DFT results

a-SiO2 with an OH site density of 4.1 sites/nm², GaCl3 adsorbed on a full inhibitor layer of (dimethylamino)trimethylsilane (bound by SiMe3(NMe2) + H* → SiC3H9* + C2H7N; 2.8 per nm²), less one molecule per cell,, A = 1.45 nm² per cell | transition-state theory on rev-vdW-DF2//r²SCAN+rVV10 (remark: not checked against measurements; one patch of a glass that a learned potential made; the slab has a lower form; with estimated vibrations) | Ea(molecular desorption, 250 °C) in the Arrhenius rate law 0.89 eV | base-10 logarithm of the rate constant for desorption of the intact molecule in s⁻¹ at 150 °C 7.3 | base-10 logarithm of the rate constant for desorption of the intact molecule in s⁻¹ at 250 °C 9.3 | base-10 logarithm of the rate constant for desorption of the intact molecule in s⁻¹ at 350 °C 10.7
clean W(110) surface, tetrakis(dimethylamido)molybdenum adsorbed on a full inhibitor layer of aniline (bound by aniline → C6H6N* + ½ H2; 2.7 per nm²), less one molecule per cell,, A = 1.48 nm² per cell | transition-state theory on rev-vdW-DF2//r²SCAN+rVV10 (remark: not checked against measurements; its electronic state is in doubt; with estimated vibrations) | Ea(molecular desorption, 250 °C) in the Arrhenius rate law 0.72 eV | base-10 logarithm of the rate constant for desorption of the intact molecule in s⁻¹ at 150 °C 10.1 | base-10 logarithm of the rate constant for desorption of the intact molecule in s⁻¹ at 250 °C 11.7 | base-10 logarithm of the rate constant for desorption of the intact molecule in s⁻¹ at 350 °C 12.8
bare a-HfO2, bis(cyclopentadienyl)ruthenium adsorbed, A = 1.19 nm² per cell | transition-state theory on HSE06-D3(BJ)//r²SCAN+rVV10 (remark: not checked against measurements; one patch of a glass that a learned potential made) | Ea(molecular desorption, 250 °C) in the Arrhenius rate law 1.18 eV | base-10 logarithm of the rate constant for desorption of the intact molecule in s⁻¹ at 150 °C 2.6 | base-10 logarithm of the rate constant for desorption of the intact molecule in s⁻¹ at 250 °C 5.3 | base-10 logarithm of the rate constant for desorption of the intact molecule in s⁻¹ at 350 °C 7.1 | base-10 logarithm of the rate constant for desorption of the intact molecule in s⁻¹ at 450 °C 8.4
OH-terminated wz-CoO(0001), 5.7 bridge-bonded OH per nm², a model for cobalt's native oxide, MoCl5 adsorbed on a full inhibitor layer of 3-hexyne (bound by hexyne + H* → C6H11*; 2.8 per nm²), less one molecule per cell,, A = 1.40 nm² per cell | transition-state theory on HSE06-D3(BJ)//r²SCAN+rVV10 (remark: not checked against measurements; with estimated vibrations) | Ea(molecular desorption, 400 °C) in the Arrhenius rate law 2.42 eV | base-10 logarithm of the rate constant for desorption of the intact molecule in s⁻¹ at 250 °C -5.6 | base-10 logarithm of the rate constant for desorption of the intact molecule in s⁻¹ at 400 °C -0.4 | base-10 logarithm of the rate constant for desorption of the intact molecule in s⁻¹ at 550 °C 2.9
TiN(111) terminated by a full O overlayer where the next N plane would sit, with one H per three O, Mo(C6H6)2 adsorbed, A = 0.93 nm² per cell | transition-state theory on r²SCAN+rVV10 (remark: not checked against measurements; a structure isn't fully relaxed) | Ea(molecular desorption, 250 °C) in the Arrhenius rate law 0.88 eV | log10 of the pre-exponential factor for molecular desorption in s⁻¹ at 250 °C 16.6 | base-10 logarithm of the rate constant for desorption of the intact molecule in s⁻¹ at 150 °C 6.0 | base-10 logarithm of the rate constant for desorption of the intact molecule in s⁻¹ at 250 °C 8.0 | base-10 logarithm of the rate constant for desorption of the intact molecule in s⁻¹ at 350 °C 9.4 | base-10 logarithm of the rate constant for desorption of the intact molecule in s⁻¹ at 450 °C 10.4
clean Ru(0001) surface, (1,3-cyclohexadiene)(methylcyclopentadienyl)iridium adsorbed, A = 1.01 nm² per cell | transition-state theory on optB88-vdW//r²SCAN+rVV10 (remark: not checked against measurements; crowded by its periodic images; the adsorbed molecule has a nearly broken bond) | Ea(molecular desorption, 250 °C) in the Arrhenius rate law 3.11 eV | base-10 logarithm of the rate constant for desorption of the intact molecule in s⁻¹ at 150 °C -17.5 | base-10 logarithm of the rate constant for desorption of the intact molecule in s⁻¹ at 250 °C -10.4 | base-10 logarithm of the rate constant for desorption of the intact molecule in s⁻¹ at 350 °C -5.6 | base-10 logarithm of the rate constant for desorption of the intact molecule in s⁻¹ at 450 °C -2.2
hydroxylated hexagonal La2O3(0001), with 10.0 OH per nm², tricarbonyl(trimethylenemethane)ruthenium adsorbed on a full inhibitor layer of aniline (bound by aniline + OH* → C6H6N* + H2O; 3.3 per nm²), less one molecule per cell,, 1.20 nm² cell | transition-state theory on optB88-vdW//r²SCAN+rVV10 (remark: not checked against measurements; the slab has a lower form; the surface has many forms, and lower ones may exist; with estimated vibrations) | Ea(molecular desorption, 250 °C) in the Arrhenius rate law 0.85 eV | base-10 logarithm of the rate constant for desorption of the intact molecule in s⁻¹ at 150 °C 7.4 | base-10 logarithm of the rate constant for desorption of the intact molecule in s⁻¹ at 250 °C 9.3 | base-10 logarithm of the rate constant for desorption of the intact molecule in s⁻¹ at 350 °C 10.6
bare Mo(110), MoO2Cl2 adsorbed on a full inhibitor layer of benzenethiol (bound by PhSH → C6H5S* + ½ H2; 2.0 per nm²), less one molecule per cell,, 1.54 nm² cell | transition-state theory on optB88-vdW//r²SCAN+rVV10 (remark: not checked against measurements; with estimated vibrations) | Ea(molecular desorption, 400 °C) in the Arrhenius rate law 4.22 eV | base-10 logarithm of the rate constant for desorption of the intact molecule in s⁻¹ at 250 °C -22.5 | base-10 logarithm of the rate constant for desorption of the intact molecule in s⁻¹ at 400 °C -13.4 | base-10 logarithm of the rate constant for desorption of the intact molecule in s⁻¹ at 550 °C -7.7